First-principles data

With r²SCAN, we obtain for a neutral N_i center in VIr7 in Fm-3m, no. 225 (32 atoms per supercell) a density of states within about 0.4 eV of the Fermi level of 0.727 states/eV per atom.

With r²SCAN, we obtain for a neutral Mn vacancy (site 2 of 2) in Mn4CuAl5 in P4/mmm (40-atom cell) a density of states within about 0.4 eV of the Fermi level of 0.435 states/eV per atom, a spin polarisation near the Fermi level of -21.30 %, a net spin moment of the cell of 41.03 μB and a largest spin moment on one atom of 3.192 μB.

Calculations on a neutral Au_Cu center in AuCu2Zn in P4/mmm, no. 123 (32 atoms per supercell) with GGA-PBEsol yield a density of states within about 0.4 eV of the Fermi level of 0.304 states/eV per atom.

With SCAN+rVV10, we obtain for a neutral V_Sc center (site 3 of 3) in Sc5PtNi4 in P4/mmm, no. 123 (40 atoms per supercell) a density of states within about 0.4 eV of the Fermi level of 0.625 states/eV per atom.